Simulation summary

* Li3Sb in Fm-3m: GLLB-SC calculated band gap 1.66 eV [experiment: band gap 1.25 eV (β)]
* L12 Ni3Ge: r2SCAN meta-GGA V/N 11.0 Å^3/atom